| Compound | Space group | Case | Method | Remark | Result | lab value |
|---|---|---|---|---|---|---|
| skutterudite Sn3Ir2Te3 (0001) | R-3 | - | r2SCAN+rVV10 | - | E_surf 1.16 J/m2 | - |
| B20 CoSi | - | - | r²SCAN | - | mass density 6.86 g cm⁻³; energy above the convex hull of competing phases -104 meV atom⁻¹; E_coh 5.18 eV/atom; electronic DOS g(EF) 0.14 per eV per atom | density = 6.6 g/cm³ (cubic) |
| mitrofanovite Pt3Te4 | - | - | r2SCAN+rVV10 | - | bulk modulus B 65 GPa | - |
| Ir3PdSi2 | P-4m2 | (113) surface | r²SCAN | - | E_surf 2.12 J/m2 | - |
| SrZr3N4 | R-3m | (0001) surface | r²SCAN | - | E_surf 1.21 J/m2 | - |
| orthorhombic Cs15AgPd8I16Cl32 | Imm2 | - | HSEsol | - | theoretical band-gap energy 1.96 eV | - |
| orthorhombic Na2C4H | Pmmm | no spin | r2SCAN+rVV10 | - | theoretical band-gap energy 0.00 eV | - |
| rhombohedral LaBi8Fe7(BO3)16 | R-3 | - | r2SCAN+U | with spin-orbit coupling | energy above the convex hull of competing phases 33 meV atom⁻¹ | - |
| trigonal Ni2Cu5Sn4Ge2Sb2 | P-3m1 | - | r²SCAN | - | volume per atom 18.0 Å^3/atom | - |
| chalcopyrite ZnGeSb2 | I-42d | - | HSEsol | - | theoretical band-gap energy 0.61 eV | - |
| orthorhombic TlIn2F7 | Imm2 | - | r2SCAN+rVV10 | - | bulk modulus B 43 GPa | - |
| tetragonal NaSr2La5Zn16Al8 | P4/mmm | - | r2SCAN+rVV10 | the magnetic order is undecided | maximum local magnetic moment 0.05 μ_B; spontaneous magnetization 0.01 T; magnitude of the spin polarization at the Fermi level 3 % | - |
| tetragonal CaPd2Ga2 (105) | I4/mmm | - | r²SCAN | - | electron work function 3.56 eV | - |
| Fr2Sc4O7 | P21/c | - | r2SCAN+rVV10 | - | shear modulus 30 GPa; Young's modulus of elasticity 80 GPa | - |
| ThFe2Ga2C | P4/mmm | - | r²SCAN | the magnetic order is undecided | net spin moment 0.70 μB per atom | - |
| rhombohedral La2GeS | R-3m | - | r²SCAN | - | net spin moment 0.00 μB per atom | - |
| trigonal BiSbTe3 | P3m1 | - | r2SCAN+rVV10 | - | volume per atom 34.5 Å^3/atom | - |
| chalcopyrite ZnSiAs2 | - | - | HSE06+D3 | - | net spin moment 0.00 μB per atom | - |
| rhombohedral Sr2La2Bi3 | R-3m | - | r2SCAN+rVV10 | - | shear modulus 16 GPa; Young's modulus of elasticity 38 GPa | - |
| rhombohedral CaGe2As2 | R-3m | - | HSE | - | theoretical band-gap energy 0.00 eV | - |
| orthorhombic CaBe2As2 | Pnma | - | r2SCAN+rVV10 | - | volume per atom 17.0 Å^3/atom | - |
| orthorhombic InReN2 | Imma | - | r²SCAN | - | volume per atom 19.4 Å^3/atom | - |
| cubic Lu6Os7Ga16 | Fm-3m | - | r²SCAN | - | mass density 11.89 g cm⁻³; energy above the convex hull of competing phases 75 meV atom⁻¹; E_coh 4.85 eV/atom; electronic DOS g(EF) 0.42 per eV per atom | - |
| paracelsian (BaAl2Si2O8) | - | - | r²SCAN | - | bulk modulus B 73 GPa | - |
| tetragonal LiBiOTe | P4/nmm | elements: metals | HSE | - | E_form of the lowest-energy stoichiometric antisite pair 1.20 eV | - |
| cubic Pb2Re2O7 | Fd-3m | - | r²SCAN | - | mass density 10.22 g cm⁻³; energy above the convex hull of competing phases 89 meV atom⁻¹; E_coh 5.13 eV/atom; electronic DOS g(EF) 0.16 per eV per atom | - |
| monoclinic Sc2Rh3Al9 (310) | C2/c | - | r²SCAN | - | E_surf 1.99 J/m2 | - |
| cubic RbBaSnNbO6 | F-43m | - | r²SCAN | - | theoretical Eg^dir 3.66 eV | - |
| monoclinic Sn2Nb2O7 | C2/c | - | HSE | - | theoretical band-gap energy 2.97 eV | Sn2Nb2O7 (pyrochlore, Fd-3m): band gap = 2.4 eV |
| triclinic Cu11MgHg6Sn5BTe24 | P1 | - | HSEsol | - | formation energy from the elements -0.25 eV/atom | - |
| trigonal Mg7Ga8GeSe12S8 | P3m1 | - | HSE06+D3 | - | volume per atom 21.3 Å^3/atom | - |
| rhombohedral Au2TeBr6 | R-3 | - | r2SCAN+rVV10 | - | formation energy from the elements -0.17 eV/atom | - |